DFT results

## La10Ge3Sb3 (#189)
DFT (r2SCAN) results
net spin magnetisation including spin-orbit coupling: 6.41 μB per formula unit

## Ba2Sc3Sn4 intermetallic (#14)
DFT (r2SCAN) results
net spin magnetisation including spin-orbit coupling: 0.92 μB per formula unit

## yttrium iridium antimonide (Y6IrSb2) (#189)
r2SCAN+rVV10 results
net spin magnetisation including spin-orbit coupling: 3.35 μB per formula unit

## calcium iridate (#167)
DFT (r2SCAN) results
net spin magnetisation including spin-orbit coupling: 0.49 μB per formula unit

## V4GaC2Sb (#187)
DFT (r2SCAN) results
net spin magnetisation including spin-orbit coupling: 1.00 μB per formula unit

## scandium zirconium rhodium telluride (Sc3Zr3RhTe2) (#189)
DFT (r2SCAN) results
net spin magnetisation including spin-orbit coupling: 1.01 μB per formula unit

## La10Sn3Sb3 (P-62m)
DFT (r2SCAN) results
net spin magnetisation including spin-orbit coupling: 6.34 μB per formula unit

## Zr6GaBi intermetallic (#200)
DFT (r2SCAN) results
net spin magnetisation including spin-orbit coupling: 1.39 μB per formula unit

## WNi6Cu (P4/mmm)
DFT (r2SCAN) results
net spin magnetisation including spin-orbit coupling: 0.38 μB per formula unit

## lanthanum iridium telluride (La6IrTe5) (#12)
r2SCAN+rVV10 results
net spin magnetisation including spin-orbit coupling: 1.17 μB per formula unit

## potassium calcium plutonium oxide (K3CaPu2O9) (#164)
DFT (r2SCAN) results
net spin magnetisation including spin-orbit coupling: 0.90 μB per formula unit

## Ti4AuC2S (#187)
DFT (r2SCAN) results
net spin magnetisation including spin-orbit coupling: 0.31 μB per formula unit

## Ni5SbAs (#123)
DFT (r2SCAN) results
net spin magnetisation including spin-orbit coupling: 0.00 μB per formula unit

## Ti5Al2Sn (I4/mcm)
DFT (r2SCAN) results
net spin magnetisation including spin-orbit coupling: 2.14 μB per formula unit

## strontium palladium antimonide (Sr6PdSb2) (#189)
r2SCAN+rVV10 results
net spin magnetisation including spin-orbit coupling: 0.49 μB per formula unit

## ruthenium iridium sulfide (RuIrS4) (#14)
DFT (r2SCAN) results
net spin magnetisation including spin-orbit coupling: 0.31 μB per formula unit

## Sr6SbSe4 (#63)
r2SCAN+rVV10 results
net spin magnetisation including spin-orbit coupling: 0.99 μB per formula unit

## Y2Ni4Ga3Sn intermetallic (#115)
DFT (r2SCAN) results
net spin magnetisation including spin-orbit coupling: 0.86 μB per formula unit

## Ca2LaAu intermetallic (#63)
DFT (r2SCAN) results
net spin magnetisation including spin-orbit coupling: 0.25 μB per formula unit

## scandium iridium oxide (Sc3IrO) (#167)
DFT (r2SCAN) results
net spin magnetisation including spin-orbit coupling: 0.55 μB per formula unit

## La2YPt intermetallic (#62)
DFT (r2SCAN) results
net spin magnetisation including spin-orbit coupling: 0.45 μB per formula unit

## Ba4PdSn (C2/c)
DFT (r2SCAN) results
net spin magnetisation including spin-orbit coupling: 0.57 μB per formula unit

## W5O11(PO4)2 (#4)
r2SCAN+U results
net spin magnetisation including spin-orbit coupling: 0.04 μB per formula unit

## TaCrNi14 intermetallic (#123)
DFT (r2SCAN) results
net spin magnetisation including spin-orbit coupling: 5.88 μB per formula unit

## Ba4IrSn intermetallic (#15)
DFT (r2SCAN) results
net spin magnetisation including spin-orbit coupling: 0.81 μB per formula unit

## yttrium ruthenium iodide (Y7RuI12) (#148)
r2SCAN+rVV10 results
net spin magnetisation including spin-orbit coupling: 1.00 μB per formula unit

## Ca3Cm2Sb3O14 (P-1)
DFT (r2SCAN) results
net spin magnetisation including spin-orbit coupling: 12.65 μB per formula unit

## La5AuGa2 intermetallic (#140)
DFT (r2SCAN) results
net spin magnetisation including spin-orbit coupling: 0.79 μB per formula unit

## rubidium protactinium uranium oxide (Rb2Pa3UO12) (#166)
DFT (r2SCAN) results
net spin magnetisation including spin-orbit coupling: 0.00 μB per formula unit

## Sc6SbTe2 (#62)
DFT (r2SCAN) results
net spin magnetisation including spin-orbit coupling: 0.67 μB per formula unit

## La5Ag2Sn intermetallic (#140)
DFT (r2SCAN) results
net spin magnetisation including spin-orbit coupling: 0.75 μB per formula unit

## Y8Sn5Bi intermetallic (#82)
DFT (r2SCAN) results
net spin magnetisation including spin-orbit coupling: 0.92 μB per formula unit